DFT results

| Formula | Symmetry | Case | Functional | Remark | Electron effective mass [electron masses] | experiment |
|---|---|---|---|---|---|---|
| ordered ZnSn0.5Si0.5O3 | R3, #146 | - | DFT-PBEsol | - | 0.25 | - |
| SnCdBr6 | - | two-dimensional crystal | DFT-PBE | - | 1.46 | - |
| AlB3N4 | Imm2, #44 | at 3 gigapascals | GFN1-xTB (tight binding) | - | 0.75 | - |
| NbAsO5 | P4/nmm, #129 | -1% uniaxial strain parallel to [110] | DFT-PBE | - | 0.50 | - |
| WCu2S2Se2 | - | two-dimensional crystal, -0.8% in-plane biaxial strain | GLLB-SC | - | 1.15 | - |
| ordered Mg0.5Zn0.5O | R3m, #160 | -2.25% (10-10) biaxial strain | DFT-r2SCAN | - | 0.28 | - |
| ordered Mg0.5Cd0.5TiO3 | R3, #146 | - | DFT-PBE | - | 2.75 | - |
| ordered Hf0.75Zr0.25O2 | P-42m, #111 | +0.5% (001) biaxial strain | PW91 | - | 0.87 | - |
| Zr2HfLa4O12 | R-3, #148 | - | DFT-PBE | - | 1.38 | - |
| ordered Sc0.75In0.125Al0.125N | P-42m, #111 | - | DFT-r2SCAN | - | 0.39 | - |
| Zr2Pb3O7 | I4/mmm, #139 | - | revPBE | - | 0.43 | - |
| CaTiO3 | R3m | - | DFT-PBEsol | doubtful | 0.91 | - |
| GeSiO4 | Pc | - | DFT-PBEsol | - | 0.61 | - |
| Zr3GeO8 | Amm2, #38 | in the Zr3HfO8 lattice | DFT-PBE | - | 0.68 | - |
| SnMgO2 | P4/nmm, #129 | - | DFT-r2SCAN | - | 0.60 | - |
| baddeleyite (ZrO2) | - | -1.5% (001) biaxial strain | DFT (LDA) | - | 1.39 | - |
| ordered In0.5Ga0.5S0.5Se0.5 | P3m1, #156 | - | PBE+D3(BJ) | - | 0.12 | - |
| ordered GaAs0.75P0.25 | Cm, #8 | -3% equibiaxial strain in (001), other strain components zero | DFT-PBEsol | - | 0.15 | GaAs0.75P0.25 (alloy, F-43m): electron mass 0.15 m_e (5.7e+18 carriers per cm³, 300 K, n-type, reflectivity and Faraday rotation) |
| hexagonal perovskite MgCsCl3 | - | +0.75% uniaxial strain parallel to [0001] | r2SCAN+rVV10 | - | 0.37 | - |
| In2GeSiO7 | Cm, #8 | -2.25% equibiaxial strain in (001), other strain components zero | DFT (LDA) | - | 0.31 | - |
| NbPb3PO8 | R3m, #160 | in the Pb3VPO8 lattice | rev-vdW-DF2 | - | 0.64 | - |
| ordered Cd0.5Zn0.5Te | P-4m2, #115 | under uniaxial strain of +1.6% in the [001] direction, other dimensions fixed | DFT-PBE | - | 0.06 | - |
| ordered Cd0.2Zn0.8S | P3m1, #156 | -2% (0001) biaxial strain | DFT-r2SCAN | - | 0.25 | - |
| TiO2 | P6222, #180 | - | MS2 | - | 1.25 | TiO2 (anatase, I41/amd): electron mass 1 m_e (approximate) |